At the HSE06 level, an N vacancy near the pseudomorphic Al₀.₅Ga₀.₅N/GaN(0001) interface (Al₀.₅Ga₀.₅N side, 4.1 Å from interface 2, adjacent GaN (000-1) with N polarity, 2 Al + 2 Ga bonded site) (remark: one site in one model; shallow levels aren't counted) shows a stable charge state q at EF = EV (GaN) of 3 e and a q (EF at GaN CBM) of 0.00 e.
At the r2SCAN level, an Al vacancy near the pseudomorphic Al₀.₂₅Ga₀.₇₅N/GaN(0001) interface (4.2 Å from interface 1 toward the Al₀.₂₅Ga₀.₇₅N interior, Ga-face ((0001)) GaN abutting Al₀.₂₅Ga₀.₇₅N, 4 N neighbour shell) (remark: one site in one model; shallow levels aren't counted; the defect moves or rebonds away from this site) shows a stable charge state q at EF = EV (GaN) of 3 e and a q (EF at GaN CBM) of -3 e.
At the r2SCAN level, Al₂O₃/GaN(0001) with C_Ga near the interface (depth 3.3 Å in the GaN, Ga-polar (0001) face against Al₂O₃, interface 1) (remark: one site in one model; shallow levels aren't counted; includes a wider rearrangement of the stack) shows a stable charge state q at EF = EV (GaN) of 4 e and a q (EF at GaN CBM) of 1 e.
According to r2SCAN, Si on Ga's site with added H near the interface of SiO2 on the polar faces of GaN (3.3 Å into the GaN from interface 1, the Ga face, (0001), of GaN against SiO2) (remark: one site in one model; shallow levels aren't counted; its depth differs with its charge) has a stable charge state q at EF = EV (GaN) of 2 e and a q (EF at GaN CBM) of 0.00 e.
According to HSE06, an interface-adjacent H interstitial in the HfO₂/GaN(0001) heterostructure (in GaN, 2.5 Å from the Ga-face GaN(0001)/HfO₂ interface (no. 1), bonded to 1 N for q = +1 and 3 Ga for q = -1) (remark: one site in one model; shallow levels aren't counted) has a stable charge state q at EF = EV (GaN) of 1 e and a q (EF at GaN CBM) of -1 e.
According to HISS, a near-interface N dangling bond with mixed back bonds (two Si, one Ga) for Si₃N₄ on polar-oriented GaN (depth 1.4 Å in a-Si₃N₄ from interface 1 with the Ga face (0001) of GaN) (remark: one site in one model; shallow levels aren't counted; the carrier is trapped on other atoms nearby) has a stable charge state q at EF = EV (GaN) of 0.00 e and a q (EF at GaN CBM) of -1 e.